First-principles data

Ba3ZrRu2O9 (P63/mmc), neutral missing barium atom (V_Ba) (site 2 of 2), 30-atom host supercell, chemical potentials taken from the elemental phases
functional: LDA
remark: doubtful: it includes the strain energy of another functional's geometry
energy of formation: 6.94 eV

HfRhSn (P-62c), neutral tin-on-rhodium antisite defect (Sn_Rh) (10-fold site), 36-atom host supercell, chemical potentials taken from the elemental phases
functional: r²SCAN
energy of formation: 2.89 eV

Sr5Pd2Ag (Fmmm), neutral missing strontium atom (V_Sr) (3-fold site), 32-atom host supercell, chemical potentials taken from the elemental phases
functional: r²SCAN+SOC
remark: doubtful: it includes the strain energy of another functional's geometry
energy of formation: 1.28 eV

LiHSe (Cc), neutral selenium self-interstitial (Se_i), 72-atom host supercell, chemical potentials taken from the elemental phases
functional: PBEsol+D3(BJ)
remark: doubtful: it includes the strain energy of another functional's geometry
energy of formation: 0.49 eV

HgO (C2/c), neutral missing oxygen atom (V_O), 36-atom supercell, Hg-rich conditions
functional: r²SCAN+D3(BJ)
energy of formation: 0.47 eV

Si6GeSn5 (Cm), neutral missing silicon atom (V_Si) (site 4 of 6), 36-atom host supercell, chemical potentials taken from the elemental phases
functional: rev-vdW-DF2
energy of formation: 0.25 eV

SnGe8Si3 (Cm), neutral Si vacancy (next to 3 Ge and 1 Si), 24-atom cell, from the pure elements
functional: HSE
remark: doubtful: it includes the strain energy of another functional's geometry
energy of formation: 2.07 eV

TiNbMo6 (Amm2), neutral missing molybdenum atom (V_Mo) (site 1 of 4), 32-atom host supercell, chemical potentials taken from the elemental phases
functional: r²SCAN
energy of formation: 4.45 eV